Compound & Symmetry & Case & Method & Remark & Result \\
\hline
Mo$_{2}$RhAg$_{5}$ & Amm2 & - & r2SCAN & - & cell volume per atom 16.4 Å^3/atom \\
alpha-carbon tetrafluoride & - & pressure: 1.5 GPa & rVV10 & - & electron band mass 0.66 m_e \\
hafnium diselenide & P6$_{3}$/mmc & - & MS2 & doubtful: it includes the strain energy of another functional's geometry & ΔE relative to Pnma -29.80 meV atom⁻¹ \\
NiPt$_{3}$O$_{8}$ & P$\bar{3}$m1 & (0001) biaxial strain, ε = +1.5% & r2SCAN+rVV10 & - & electron band mass 2.00 m_e \\
C$_{18}$H$_{16}$O$_{2}$ & P2$_{1}$/c & - & r2SCAN+D3(BJ) & - & mean distance between the oxygen site and the 2 closest atoms 1.374 Å \\
Au$_{4}$Si$_{3}$Sb & I4/mmm & - & BEEF-vdW & - & density of states within about 0.2 eV of the Fermi energy 0.424 states/eV per atom \\
Zr4Co3NiSi4 & I-42m & - & r2SCAN & - & density of states within about 0.4 eV of the Fermi energy 0.821 states/eV per atom; spin polarisation of the electronic states near the Fermi level -45.35 %; maximum local spin moment 0.800 μ_B \\
L12 Pt$_{3}$Ag & Pm$\bar{3}$m & ε = +1% along [110], all other strain components zero & r2SCAN & - & mean nearest-neighbour distance 2.809 Å; shortest center-to-vertex distance in the Ag coordination polyhedron 2.809 Å; first-shell Ag bond distance (max.) 2.837 Å \\